DFT results

Formula  Space group  Functional  Volume [Å³ per atom]
ZnMnSc₂C  P4/mmm  DFT-r2SCAN  15.9
BaCuCrF7  C2  r2SCAN+U  13.0
NiRb₂IO₆  C2/m  DFT-r2SCAN  16.7
RuSrO₄F  C2/m  DFT-r2SCAN  17.3